Simulation summary

Calculations on Hf3Rh6Zn2Ga in Immm with r2SCAN meta-GGA yield a longest distance from Zn to its first shell of neighbours of 2.707 Å.

With r2SCAN meta-GGA, we obtain for MgO2Zn in Pmmn (at p = 8 GPa) a longest distance from Zn to its first shell of neighbours of 2.124 Å and a change in volume of -4.007 %.

Calculations on RhPt2Zn in Cmmm with r2SCAN meta-GGA yield a longest distance from Zn to its first shell of neighbours of 2.758 Å.

Calculations on wurtz-kesterite Cu2S4SiZn (+2% uniaxial strain parallel to [100]) with r2SCAN meta-GGA yield a longest distance from Zn to its first shell of neighbours of 2.362 Å and a mean transverse strain of -0.477 %.

With r2SCAN meta-GGA, we obtain for Ca2ZnNi2 in Immm a longest distance from Zn to its first shell of neighbours of 2.462 Å.

Calculations on Cd4SSe2Te3Zn2 in P1 with HSE06 hybrid DFT yield a longest distance from Zn to its first shell of neighbours of 2.690 Å.

With r2SCAN meta-GGA, we obtain for NiRuY2Zn in Imm2 ((001)-plane biaxial strain: +2%) a longest distance from Zn to its first shell of neighbours of 2.648 Å and a strain normal to the (001) plane of -1.917 %.

Calculations on Cd2PbSe4Zn in Pm ((001)-plane biaxial strain: -2.4%) with HSE06 hybrid DFT yield a longest distance from Zn to its first shell of neighbours of 2.555 Å and a strain normal to the (001) plane of 1.564 %.

With r2SCAN meta-GGA, we obtain for Zr3PdPt2Zn3In3 in Imm2 a longest distance from Zn to its first shell of neighbours of 3.377 Å.

With r2SCAN meta-GGA, we obtain for MgSe3Te2Zn4 in Cm ((001)-plane biaxial strain: -1%) a longest distance from Zn to its first shell of neighbours of 2.637 Å and a strain normal to the (001) plane of 0.985 %.

Calculations on Mg2Se4TeZn3 in Imm2 (at p = 8 GPa) with r2SCAN meta-GGA yield a longest distance from Zn to its first shell of neighbours of 2.523 Å and a change in volume of -10.78 %.

Calculations on β-NaFeO2-type GeN2Zn with r2SCAN meta-GGA yield a longest distance from Zn to its first shell of neighbours of 2.045 Å.

Calculations on N6Zn in P21/c ((100)-plane biaxial strain: +1%) with r2SCAN+D3(BJ) yield a longest distance from Zn to its first shell of neighbours of 2.034 Å.

Calculations on Mg2O3Zn in Immm (at p = 4 GPa) with r2SCAN meta-GGA yield a longest distance from Zn to its first shell of neighbours of 2.127 Å and a change in volume of -2.118 %.

Calculations on BaO6Sr2Zn3 in C2 (at p = 3 GPa) with r2SCAN meta-GGA yield a longest distance from Zn to its first shell of neighbours of 2.006 Å and a change in volume of -2.997 %.

Calculations on MgRhZn in Amm2 ((100)-plane biaxial strain: +2%) with r2SCAN meta-GGA yield a longest distance from Zn to its first shell of neighbours of 3.156 Å and a strain normal to the (100) plane of -1.413 %.

With r2SCAN meta-GGA, we obtain for AlBiO6Zn2 in R3 ((11-20)-plane biaxial strain: -3%) (remark: doubtful: the result may have an error that comes from the set-up or the analysis) a longest distance from Zn to its first shell of neighbours of 2.286 Å.

Calculations on Cd2S3SeZn2 in Cmm2 with r2SCAN meta-GGA yield a longest distance from Zn to its first shell of neighbours of 2.455 Å.

With r2SCAN meta-GGA, we obtain for Cu2Se3SnTeZn in Cm ((001)-plane biaxial strain: +2.4%) a longest distance from Zn to its first shell of neighbours of 2.658 Å and a strain normal to the (001) plane of -2.950 %.

With HSE06 hybrid DFT, we obtain for Cd3SSe4Zn2 in Imm2 ((001)-plane biaxial strain: +1.5%) a longest distance from Zn to its first shell of neighbours of 2.515 Å and a strain normal to the (001) plane of -1.982 %.

Calculations on BaO2Zn in Cmcm ((010)-plane biaxial strain: +2%) with r2SCAN meta-GGA yield a longest distance from Zn to its first shell of neighbours of 2.025 Å and a strain normal to the (010) plane of -1.462 %.

Calculations on S5TeZn6 in Cm (+1% uniaxial strain parallel to [010]) with HSE06 hybrid DFT yield a longest distance from Zn to its first shell of neighbours of 2.597 Å and a mean transverse strain of -0.285 %.

With r2SCAN meta-GGA, we obtain for Cu4Zn2Sn2Se7S in P1 (at 1.5 GPa) a longest distance from Zn to its first shell of neighbours of 2.470 Å and a change in volume of -2.154 %.

Calculations on Cd2In2S8Zn3 in F222 ((001)-plane biaxial strain: -2.4%) with HSE06 hybrid DFT yield a longest distance from Zn to its first shell of neighbours of 2.426 Å and a strain normal to the (001) plane of 2.729 %.